Formula & Symmetry & Method & Remark & Energy of mixing from BaS3 and BaSe3 in the Aea2 structure [meV/atom] \\
\hline
ordered BaSe$_{0.5}$S$_{2.5}$ & C2 & HSE06 & doubtful: it includes the strain energy of another functional's geometry & 0.177 \\